Simulation summary

Q: What does r²SCAN+rVV10 give for Sn3S (space group Pmm2)?
A: The reflectance (450 nm) is 59 %, the reflectance (550 nm) is 56 %, the reflectance (633 nm) is 59 % and the reflectance (650 nm) is 60 %.

Task: estimate the r2SCAN result for ScSe (scandium monoselenide) (space group #194).
Answer: reflectance (450 nm) 10 %, reflectance (550 nm) 35 %, reflectance (633 nm) 50 % and reflectance (650 nm) 51 %

Q: What does r²SCAN+U give for CuMn$_2$O$_6$ (space group #162)?
A: The reflectance (450 nm) is 28 %, the reflectance (550 nm) is 31 %, the reflectance (633 nm) is 30 % and the reflectance (650 nm) is 30 %.

Task: estimate the r2SCAN result for Ag$_2$Au$_2$Ge (space group #12).
Answer: reflectance (450 nm) 64 %, reflectance (550 nm) 66 %, reflectance (633 nm) 69 % and reflectance (650 nm) 69 %

Q: What does r2SCAN give for Nb3Cu2N (space group P4132)?
A: The reflectance (450 nm) is 56 %, the reflectance (550 nm) is 53 %, the reflectance (633 nm) is 56 % and the reflectance (650 nm) is 55 %.

Task: estimate the r2SCAN result for CuAgZn (space group #12).
Answer: reflectance (450 nm) 49 %, reflectance (550 nm) 80 %, reflectance (633 nm) 93 % and reflectance (650 nm) 93 %

Task: estimate the r2SCAN result for Zr5CuBi3 (space group P63/mcm).
Answer: reflectance (450 nm) 45 %, reflectance (550 nm) 50 %, reflectance (633 nm) 50 % and reflectance (650 nm) 51 %

Task: estimate the r2SCAN result for Sm2Zn17 (space group R-3m).
Answer: reflectance (450 nm) 66 %, reflectance (550 nm) 58 %, reflectance (633 nm) 59 % and reflectance (650 nm) 59 %

Q: What does r2SCAN give for MgAlB$_4$ (space group #71)?
A: The reflectance (450 nm) is 31 %, the reflectance (550 nm) is 51 %, the reflectance (633 nm) is 49 % and the reflectance (650 nm) is 52 %.

Q: What does r2SCAN give for Lu$_2$NiSn$_6$ (space group #65)?
A: The reflectance (450 nm) is 55 %, the reflectance (550 nm) is 59 %, the reflectance (633 nm) is 62 % and the reflectance (650 nm) is 63 %.

Q: What does r2SCAN give for BaAl$_2$Si$_2$ (space group #139)?
A: The reflectance (450 nm) is 51 %, the reflectance (550 nm) is 47 %, the reflectance (633 nm) is 43 % and the reflectance (650 nm) is 42 %.

Q: What does r2SCAN give for Mg$_2$AuGa (space group #11)?
A: The reflectance (450 nm) is 65 %, the reflectance (550 nm) is 67 %, the reflectance (633 nm) is 65 % and the reflectance (650 nm) is 66 %.